Calculated properties

With r²SCAN+rVV10, we obtain for a free-standing (111) film of 5 cation layers cut from monoclinic (P21/c) Hf0.5Zr0.5O2 (Hf and Zr in alternate planes, with 4 HF taken up on each face per 49 Å² cell) (remark: not checked against measurements; sensitive to the arrangement of H; the k-mesh can miss a band edge) an ionisation energy (face with the higher vacuum level) of 7.57 eV, an ionisation energy (face with the lower vacuum level) of 7.52 eV, an electron affinity (face with the higher vacuum level) of 3.16 eV, an electron affinity (face with the lower vacuum level) of 3.10 eV and a theoretical band gap (counting any surface states) of 4.41 eV.

Calculations on a free-standing (011) film of 8 cation layers cut from monoclinic (P21/c) HfO2 (with 3 H2O taken up on each face per 37 Å² cell) with r²SCAN+rVV10 (remark: not checked against measurements; sensitive to the arrangement of H; the k-mesh can miss a band edge) yield an ionisation energy (mean of both faces) of 5.92 eV, an electron affinity (mean of both faces) of 1.21 eV and a theoretical band gap (counting any surface states) of 4.72 eV.

With one-shot HSE06 on r²SCAN+rVV10 orbitals and geometries, we obtain for an isolated slab with 4 metal-atom layers built from bulk antipolar Pbca ZrO2 in the (001) orientation (indexed on a 10.1 × 5.3 × 5.1 Å cell, bare) (remark: this method missed its lab check; it may have no barrier to the lower form; only metastable; the k-mesh can miss a band edge) an ionisation energy (from the bulk band edge, mean of both faces) of 8.06 eV.